Compound	System	Method	Remark	Result
layered hexagonal (held flat) AlN with Mg on 12.5% of the cation sites and Hf on 12.5% of the cation sites, with the dopants filling whole columns along c	stress-free, Al36Mg6Hf6N48 cell	LDA	not checked against measurements	unit-cell edge length a 3.350 Å; unit-cell dimension along the c axis 4.249 Å
polar Pca2₁ phase of ZrO$_2$ with 6.25 cat.% Ge and 6.25 cat.% Sn	stress-free, one quasi-random Zr28Ge2Sn2O64 cell	PBEsol	not checked against measurements	unit-cell edge length a 5.297 Å; b-axis length 5.028 Å; unit-cell dimension along the c axis 5.064 Å